First-principles data

1. monoclinic IrW7 (C2/m, no. 12): DFT (PBEsol) minimum optical phonon frequency ω_min at the Γ point (imaginary modes negative) 47.06 cm^-1, electron-phonon coupling parameter 0.718, electron MFP at 300 K 3.831 nm
2. trigonal ordered Sn0.5Ge0.25Si0.25 (P3m1, no. 156): DFT (PBEsol) minimum optical phonon frequency ω_min at the Γ point (imaginary modes negative) 36.69 cm^-1
3. rhombohedral CaAg4P2 (R-3m, no. 166): DFT (PBEsol) minimum optical phonon frequency ω_min at the Γ point (imaginary modes negative) 61.77 cm^-1
4. LaAuZnGa2 (I-4m2): PET-OMat-S (machine-learned potential) minimum optical phonon frequency ω_min at the Γ point (imaginary modes negative) 37.11 cm^-1
5. AlB2-type ScB2 (P6/mmm), +1.6% biaxial strain in the (0001) plane: PET-OMat-S (machine-learned potential) minimum optical phonon frequency ω_min at the Γ point (imaginary modes negative) 397.9 cm^-1
6. Cd5OSe4 (I-4m2): DFT (r2SCAN) minimum optical phonon frequency ω_min at the Γ point (imaginary modes negative) 30.53 cm^-1
7. CdI2-type VTe2, (0001) in-plane biaxial strain of -3%: HSE06+D3(BJ) minimum optical phonon frequency ω_min at the Γ point (imaginary modes negative) 100.5 cm^-1
8. tetragonal Hf2GeN4 (I-42d, no. 122), ε_[001] = +1.2%, uniaxial: DFT (r2SCAN) minimum optical phonon frequency ω_min at the Γ point (imaginary modes negative) 79.22 cm^-1, relative permittivity εr (electronic contribution, averaged over directions) 6.838, mean long-wavelength refractive index 2.615, refractive index difference ne − no 0.107
9. tetragonal Al4Ga3Ba (P4/mmm, no. 123): PET-OMat-S (machine-learned potential) minimum optical phonon frequency ω_min at the Γ point (imaginary modes negative) 70.17 cm^-1
10. hexagonal Pt3BaGe2 (P6/mmm, no. 191): PET-OMat-S (machine-learned potential) (remark: doubtful: it relaxed to a cell whose proportions differ from the given one's by over 8%) minimum optical phonon frequency ω_min at the Γ point (imaginary modes negative) 33.66 cm^-1
11. trigonal Ti2ZrS5Se (P3m1, no. 156): rVV10 minimum optical phonon frequency ω_min at the Γ point (imaginary modes negative) 26.54 cm^-1
12. D0a Cu3Ti, -1.5% [100] uniaxial strain, lateral dimensions fixed: DFT (PBEsol) minimum optical phonon frequency ω_min at the Γ point (imaginary modes negative) 121.8 cm^-1
13. rhombohedral AuCs2Br (R3m, no. 160): PET-MAD-S 1.6 (machine-learned potential) minimum optical phonon frequency ω_min at the Γ point (imaginary modes negative) 43.19 cm^-1
14. W3Mn (Cmmm): DFT (r2SCAN) minimum optical phonon frequency ω_min at the Γ point (imaginary modes negative) 86.31 cm^-1
15. orthorhombic Ta2Ba2O7 (Imma, no. 74): DFT (PBEsol) minimum optical phonon frequency ω_min at the Γ point (imaginary modes negative) -28.33 cm^-1
16. monoclinic CuRhTe4 (P2/m, no. 10): hybrid DFT (HSE06) minimum optical phonon frequency ω_min at the Γ point (imaginary modes negative) 60.41 cm^-1
17. orthorhombic AlGaBAs3 (Imm2, no. 44): DFT (r2SCAN) minimum optical phonon frequency ω_min at the Γ point (imaginary modes negative) 85.19 cm^-1, κl,avg (300 K) 34.40 W m⁻¹ K⁻¹, directionally averaged lattice thermal conductivity at 300 K without isotope scattering 35.16 W m⁻¹ K⁻¹
18. tetragonal ZnPtAgTa (I-4m2, no. 119), constrained to the TaRhPtZn lattice: DFT (PBEsol) minimum optical phonon frequency ω_min at the Γ point (imaginary modes negative) 127.8 cm^-1
19. tetragonal GaZn2Ti (P4/mmm, no. 123): hybrid DFT (HSE06) minimum optical phonon frequency ω_min at the Γ point (imaginary modes negative) 142.2 cm^-1
20. triclinic In2Si2S3O3 (P1, no. 1), ε_[001] = +1%, uniaxial: hybrid DFT (HSE06) minimum optical phonon frequency ω_min at the Γ point (imaginary modes negative) 59.06 cm^-1
21. monoclinic Hg2Pb3Se3Te2 (Cm, no. 8): DFT (PBEsol) minimum optical phonon frequency ω_min at the Γ point (imaginary modes negative) 15.69 cm^-1
22. tetragonal AuCuY10 (I4/mmm, no. 139), constrained to the La10CuAu lattice: PET-OMat-S (machine-learned potential) minimum optical phonon frequency ω_min at the Γ point (imaginary modes negative) 31.85 cm^-1
23. orthorhombic In4NAs3 (Amm2, no. 38), constrained to the In4NP3 lattice: DFT (r2SCAN) minimum optical phonon frequency ω_min at the Γ point (imaginary modes negative) 25.18 cm^-1
24. MgTiO3 (R32): DFT (PBEsol) minimum optical phonon frequency ω_min at the Γ point (imaginary modes negative) -182.9 cm^-1, relative permittivity εr (electronic contribution, averaged over directions) 6.290, mean long-wavelength refractive index 2.508, refractive index difference ne − no 0.171; vs experiment: MgTiO3 (geikielite (hexagonal), R-3): refractive index 2.19 (mean index)